Relaxed structures from a DFT study of the etch step (*O)3SiF + H2O(g) → (*O)2SiF(OH) + *OH (H2O breaking the Si-O back bond) on amorphous SiO2 with 4.1 F per nm²

They can include metastable forms, forms that only their symmetry keeps from distorting, and reference structures, such as a clean host or a free molecule. Many lattices were held, and may come from another functional. Learned potentials proposed many of the starting structures, and made any amorphous part.

A slab (6 F, 8 H, 55 O and 29 Si atoms), relaxed in r2SCAN+rVV10 with the first 34 atoms held:
98
Lattice="12.0481 0 0 -0.1842 12.0409 0 0 0 25" pbc="T T F"
H 6.495 8.504 6
H 1.397 2.37 6.221
H 5.891 4.253 6.189
H 11.44 11.547 6.236
O 0.269 11.59 6.618
O 0.771 2.226 6.933
O 8.161 3.645 7.092
H 10.634 4.226 7.212
Si 6.606 3.958 7.436
Si 6.571 8.685 7.449
Si 0.771 0.764 7.654
O 7.192 10.182 7.744
H 2.94 4.14 7.884
Si 9.444 3.98 8.027
O 5.941 2.668 8.148
O 7.549 7.546 8.092
O 5.076 8.57 8.086
O 2.237 0.405 8.21
O 6.488 5.182 8.481
O 9.145 0.083 8.704
O 11.695 0.874 8.784
O 9.067 5.368 8.81
O 3.884 10.753 8.875
O 9.703 2.679 8.951
Si 7.654 6.183 8.968
Si 7.948 10.878 9
Si 3.326 0.06 9.346
Si 10.2 1.178 9.301
Si 4.285 9.267 9.312
O 8.806 9.659 9.647
O 2.968 8.441 9.835
O 6.863 11.426 10.101
O 5.329 9.28 10.562
O 2.308 11.819 10.685
Si 2.934 4.271 9.349
O 2.947 5.87 9.497
Si 5.339 2.526 9.646
O 4.48 1.151 9.66
O 4.303 3.707 9.997
O 1.698 3.585 10.18
O 7.351 6.487 10.521
Si 2.856 7.025 10.593
O 6.583 2.688 10.663
O 10.258 1.038 10.905
Si 9.291 9.537 11.192
O 1.446 6.809 11.368
O 10.848 9.885 11.376
O 4.157 7.035 11.573
Si 1.266 3.259 11.723
Si 7.171 11.535 11.71
O 11.702 3.079 11.787
O 9.003 8.065 11.776
O 9.014 3.129 11.891
Si 7.689 7.141 11.949
Si 4.982 8.405 11.917
Si 10.355 2.207 12.031
Si 7.478 2.557 12.006
O 8.444 10.609 12.046
Si 2.06 0.288 12.148
O 7.703 0.972 12.196
O 2.029 1.912 12.239
O 0.369 11.797 12.324
O 6.419 7.978 12.515
O 1.681 4.534 12.666
Si 11.653 10.421 12.666
Si 1.23 6.089 12.808
O 6.023 11.051 12.754
O 4.008 9.244 12.894
O 8.043 6.001 13.028
O 0.626 9.234 13.058
O 6.678 3.219 13.233
O 2.812 11.627 13.271
O 11.75 6.145 13.389
O 10.413 1.492 13.477
O 2.039 7.065 13.848
O 10.671 10.864 13.888
Si 3.442 10.309 13.98
H 6.972 2.979 14.13
Si 1.309 8.459 14.316
Si 6.158 10.926 14.377
Si 10.745 0.314 14.525
Si 8.61 5.775 14.494
F 9.322 4.354 14.55
F 7.019 9.659 14.749
Si 11.334 6.635 14.894
O 9.734 6.847 14.929
O 2.373 9.509 14.917
O 4.659 10.764 14.935
O 7.029 0.162 15.037
F 0.082 0.651 15.203
O 0.092 7.987 15.292
F 7.461 5.742 15.555
O 9.615 0.324 15.669
O 7.917 2.429 15.731
H 8.666 3.03 15.781
F 11.711 5.509 15.929
Si 8.125 0.845 15.988
F 7.826 0.474 17.484
